surface reaction ScI3(ads) → ScI2(ads) + I(ads) on Al/Sc-terminated Al3Sc(111) initially covered with CH3 at 8.6 per nm², 1.16 nm² cell; rev-vdW-DF2; breaking Sc-I bond distance at the TS 4.36 angstrom; TS imaginary mode frequency with a frozen slab (absolute value) 12 cm^-1; Q_ads^TS (Bader, net) -0.03 e; ZPE difference between transition state and initial state -0.01 eV